[r2SCAN on HSE06 geometries] alpha-Al2O3 (R-3c), Cl on O's site next to F on O's site, charge -1, spin 1/2, about C1 symmetry, nucleus: Al with 1 F at 1.80 Å, 2 O at 1.87 to 1.94 Å and 1 Cl at 2.43 Å, part of the defect and with the most spin (remark: this charge is never the stable one): quadrupole coupling eQVzz/h of ²⁷Al = -7.93 MHz, net spin on the atom (in its Voronoi cell) = 0.260 electrons
[PBEsol on HSE06 geometries] wurtzite AlN (P6₃mc, #186), complex of a Be atom occupying an Al lattice site and a Sc atom occupying an Al lattice site, charge 0, spin 1/2, about C1 symmetry, nucleus: Al with 4 N at 1.86 to 1.89 Å, 1.89 Å from the atom with the most spin: quadrupole coupling eQVzz/h of ²⁷Al = 3.84 MHz, net spin on the atom (in its Voronoi cell) = 0.001 electrons